Calculated properties

According to GGA-PBEsol, a neutral Sc vacancy (V_{Sc}) (site 2 of 3) in monoclinic Sc₅ZrSb₆ (C2/m) (48-atom cell, from the pure elements) has an E_f of 3.04 eV.
At the HSE06 level, a neutral S vacancy (V_{S}) in tetragonal MgZnS₂ (P4̄m2) (under +1.5% of biaxial strain in the (001) plane, 32-atom cell, from the pure elements) (remark: doubtful: it includes the strain energy of another functional's geometry) shows an E_f of 4.10 eV.
According to GGA-PBEsol, a neutral O vacancy (V_{O}) in cubic Hg₂Zn₂OF₆ (Fd3̄m) (44-atom cell, from the pure elements) has an E_f of 1.83 eV.
According to GGA-PBEsol, a neutral Pt vacancy (V_{Pt}) in hexagonal CaPt₃Al₂ (P6/mmm) (36-atom cell, from the pure elements) has an E_f of 2.50 eV.
According to GGA-PBEsol, a neutral Se-on-Ag antisite (Se_{Ag}) in monoclinic SrAgCrSe₃ (P2₁/m) (24-atom cell, from the pure elements) has an E_f of 1.46 eV.
According to PET-OMat-S (machine-learned potential), neutral H at an interstitial site (Hᵢ) in rhombohedral Sr₄HfO₆ (R3̄c) (44-atom cell, from the pure elements) has an E_f of 0.63 eV.
According to LDA, a neutral Pb vacancy (V_{Pb}) in a sheet of In₂PbF₄ (28-atom cell, from the pure elements) (remark: doubtful: it includes the strain energy of another functional's geometry) has an E_f of 3.47 eV.
At the r²SCAN level, a neutral Sc vacancy (V_{Sc}) in trigonal ScTiIr (P31m) (27-atom cell, from the pure elements) shows an E_f of 3.52 eV.
At the r2SCAN+SOC level, a neutral La vacancy (V_{La}) (16-fold site) in cubic La₅Ru₃Ga₂ (I2₁3) (40-atom cell, from the pure elements) (remark: doubtful: it includes the strain energy of another functional's geometry) shows an E_f of 2.84 eV.
According to GGA-PBEsol, a neutral O vacancy (V_{O}) in trigonal ZrSn₂O₆ (P3̄1m) (27-atom cell, from the pure elements) has an E_f of 4.01 eV.
At the GGA-PBEsol level, a neutral Sn-on-Sr antisite in Sr2HfSnO6 (P21/c) (40-atom cell, from the pure elements) shows an E_f of 4.61 eV.
At the r²SCAN level, a neutral Al-on-Fe antisite (Al_{Fe}) in tetragonal FePd₆Al (P4/mmm) (32-atom cell, from the pure elements) shows an E_f of -1.83 eV.
At the GGA-PBEsol level, a neutral Fe-on-S antisite in FeNi2S4 (I41/amd) (28-atom cell, from the pure elements) shows an E_f of 3.27 eV.
At the GGA-PBEsol level, a neutral S vacancy (V_{S}) (3-fold site) in monoclinic Tl₂Cu₂ZrS₄ (C2/m) (27-atom cell, from the pure elements) shows an E_f of 3.08 eV.
According to MACE-MPA-0+D3(BJ) (machine-learned potential), a neutral Cd-on-Ge antisite in Ag2CdGeTe4 (I-4) (32-atom cell, from the pure elements) has an E_f of 0.25 eV.
At the r2SCAN+D3(BJ) level, neutral H at an interstitial site (Hᵢ) in tetragonal ThNAt (P4/nmm) (24-atom cell, from the pure elements) shows an E_f of 1.95 eV.
According to HSE06, a neutral Ag-on-Mg antisite (Ag_{Mg}) (site 2 of 2) in tetragonal Mg₃AgIn₁₂ (P4/mmm) (32-atom cell, from the pure elements) (remark: doubtful: it includes the strain energy of another functional's geometry) has an E_f of 0.37 eV.
At the r2SCAN+rVV10 level, a neutral P vacancy (V_{P}) (site 1 of 3) in orthorhombic Al₇P₃As₃Sb (Imm2) (28-atom cell, from the pure elements) (remark: doubtful: it includes the strain energy of another functional's geometry) shows an E_f of 4.35 eV.
According to LDA, neutral B at an interstitial site (Bᵢ) in cubic Sr₃Ta₄O₁₂ (Im3̄) (38-atom cell, from the pure elements) (remark: doubtful: it includes the strain energy of another functional's geometry) has an E_f of 3.70 eV.
At the GGA-PBEsol level, neutral H at an interstitial site (Hᵢ) in tetragonal PdAu₁₂Ag₃ (P4/mmm) (32-atom cell, from the pure elements) shows an E_f of 0.45 eV.
According to r²SCAN, a neutral Ba interstitial (Baᵢ) in rhombohedral BaMg₂Ag₄Zn (R3̄m) (32-atom cell, from the pure elements) has an E_f of 1.74 eV.
At the r2SCAN+SOC level, a neutral Cd-on-In antisite in CdIn2SiAs4 (I-42m) (32-atom cell, from the pure elements) (remark: doubtful: it includes the strain energy of another functional's geometry) shows an E_f of 0.99 eV.
At the GGA-PBEsol level, a neutral S vacancy (next to 1 Ag, 1 Sc and 2 Zr) in ScAgZrS4 (Imma) (28-atom cell, from the pure elements) shows an E_f of 3.34 eV.
According to SevenNet-l3i5 (machine-learned potential), a neutral Pb vacancy (V_{Pb}) (site 2 of 3) in triclinic Pb₅Sn₂S₇ (P1̄) (28-atom cell, from the pure elements) has an E_f of 0.95 eV.
At the PET-OMat-S (machine-learned potential) level, a neutral Pt-on-Ni antisite (site 4 of 8) in FePtPd2Ni12 (Pmm2) (32-atom cell, from the pure elements) shows an E_f of -0.09 eV.
According to MACE-MPA-0 (machine-learned potential), a neutral Cl vacancy (V_{Cl}) in tetragonal BeCu₂Cl₄ (I4̄2m) (35-atom cell, from the pure elements) has an E_f of 3.14 eV.
At the GGA-PBEsol level, a neutral In-on-Co antisite in CoCuIn2 (P6/mmm) (36-atom cell, from the pure elements) shows an E_f of 0.52 eV.
At the r²SCAN level, a neutral Hf vacancy (site 2 of 2) in Hf4InTe8 (R-3m) (26-atom cell, from the pure elements) (remark: doubtful) shows an E_f of 4.04 eV.
At the HSE06 level, a neutral Au vacancy in LaAuS2 (Pmma) (32-atom cell, from the pure elements) (remark: doubtful: it includes the strain energy of another functional's geometry) shows an E_f of 1.56 eV.
According to r2SCAN+SOC, a neutral Ge-on-Sc antisite (Ge_{Sc}) in hexagonal La₃Sc₂Ge₃ (P6₃/mcm) (32-atom cell, from the pure elements) has an E_f of 0.16 eV.
According to GGA-PBEsol, a neutral S-on-Sn antisite in Ag2CdSnS2Se2 (C2) (32-atom cell, from the pure elements) has an E_f of 2.95 eV.
According to GGA-PBEsol, a neutral Ti-on-Pd antisite (Ti_{Pd}) (14-fold site) in rhombohedral Ti₃Pd₄ (R3̄) (28-atom cell, Pd-rich) has an E_f of 2.20 eV.